Computed values

According to r2SCAN, TaN (P-6m2) (WC-type structure, in hydrostatic tension) has a triaxial stiffness 3B (3 times the bulk modulus of elasticity) of 1083 GPa.